Calculated properties

At the LAK level, HfGeSi2O8 in #17 (remark: doubtful: it includes the strain energy of another functional's geometry) shows an energy difference ΔE with respect to the C222 ordered configuration of -35.46 meV per atom.
According to DFT (PBEsol), GaAl2P3 in I-4m2 has an energy difference ΔE with respect to the C222 ordered configuration of -0.580 meV per atom.